TaCl4 (space group C2/m), neutral Cl vacancy (site 2 of 3), 40-atom cell, Cl-rich | optB88-vdW (remark: doubtful: it includes the strain energy of another functional's geometry) | defect formation energy 3.50 eV
AgSnBi (space group F$\bar{4}$3m, No. 216), neutral Sn interstitial, 24-atom cell, from the pure elements | r²SCAN | defect formation energy 1.44 eV
H2ZnSO5 (space group C2/c), neutral O vacancy (next to 1 H and 1 S), 36-atom cell, from the pure elements | HSE06 | defect formation energy 3.06 eV
Pt$_{2}$Te$_{3}$ (space group R$\bar{3}$c, No. 167), neutral Pt vacancy defect, 30-atom cell, Te-rich | HSE06 (remark: doubtful: it includes the strain energy of another functional's geometry) | defect formation energy -0.09 eV
HfTiIr4Zn2 (space group P4/mmm), neutral Ti-on-Ir antisite, 32-atom cell, from the pure elements | TM (remark: doubtful: it includes the strain energy of another functional's geometry) | defect formation energy 1.55 eV
Ba$_{3}$Pt$_{7}$Sn$_{2}$ (space group C2/m, No. 12), neutral Pt vacancy defect (6-fold site), 36-atom cell, from the pure elements | r²SCAN | defect formation energy 2.10 eV
NbAgIn$_{2}$ (space group P4/mmm, No. 123), neutral In vacancy defect, 32-atom cell, from the pure elements | r²SCAN | defect formation energy 1.53 eV
Zr10NiSnSb4 (space group C2), neutral Sn-on-Zr antisite (6-fold site), 32-atom cell, from the pure elements | r²SCAN | defect formation energy 1.67 eV
Fe$_{3}$Co$_{4}$Ni$_{5}$ (space group P$\bar{4}$m2, No. 115), neutral antisite Co on the Ni sublattice (site 3 of 3), 48-atom cell, from the pure elements | MACE-MPA-0 (machine-learned potential) | defect formation energy 0.15 eV
Pt$_{5}$Se$_{6}$Te$_{4}$ (space group P$\bar{1}$, No. 2), neutral Pt vacancy defect (next to 6 Te), 30-atom cell, from the pure elements | LDA (remark: doubtful: it includes the strain energy of another functional's geometry) | defect formation energy 2.32 eV
Ba$_{2}$Au$_{4}$Zn$_{3}$Ga (space group P$\bar{4}$m2, No. 115), neutral antisite Au on the Zn sublattice (5-fold site), 30-atom cell, from the pure elements | r²SCAN | defect formation energy -0.10 eV
V$_{5}$Mo (space group P$\bar{3}$m1, No. 164), neutral antisite vanadium on the Mo sublattice, 36-atom cell, V-rich | MS1 (remark: doubtful: it includes the strain energy of another functional's geometry) | defect formation energy -0.03 eV
Ba$_{2}$Ag$_{3}$ZnAl$_{4}$ (space group P$\bar{4}$m2, No. 115), neutral Ba vacancy defect, 40-atom cell, from the pure elements | HSE06 (remark: doubtful: it includes the strain energy of another functional's geometry) | defect formation energy 2.91 eV
Mo$_{10}$Si$_{5}$P (space group C2, No. 5), neutral antisite Mo on the Si sublattice (next to 10 Mo), 32-atom cell, from the pure elements | r²SCAN | defect formation energy 1.88 eV
Ti$_{4}$TaRu$_{3}$Cu$_{2}$ (space group Cm, No. 8), neutral Cu vacancy defect (14-fold site), 30-atom cell, from the pure elements | r²SCAN | defect formation energy 0.87 eV
HfSn3O8 (space group Cm), neutral O interstitial, 36-atom cell, from the pure elements | SevenNet-0 (machine-learned potential) | defect formation energy 1.46 eV